DFT (r2SCAN) run on cubic RhPtZn2 intermetallic (Fm-3m, No. 225) finished: formation energy = -0.58 eV/atom
DFT (r2SCAN) run on tetragonal rhenium ruthenium aluminum silicide (Re8RuAl2Si3) (P4/mmm, No. 123) finished: formation energy = -0.32 eV/atom
r2SCAN+rVV10 run on trigonal TiV4B4P3 (P3m1, No. 156) finished: formation energy = -0.94 eV/atom
r2SCAN+rVV10 run on Cs3RbAgI3 (R-3m), no spin finished: formation energy = -1.28 eV/atom
r2SCAN+rVV10 run on tetragonal Hf2Cu intermetallic (I4/mcm, No. 140) finished: formation energy = -0.09 eV/atom
DFT (r2SCAN) run on trigonal W2Mo intermetallic (P-3m1, No. 164) finished: formation energy = 0.00 eV/atom
r2SCAN+rVV10 run on orthorhombic barium tin sulfide (Ba3SnS) (Pnma, No. 62) finished: formation energy = -1.36 eV/atom
r2SCAN+rVV10 run on monoclinic copper zinc tin phosphide (CuZnSn3P5) (C2, No. 5) finished: formation energy = -0.17 eV/atom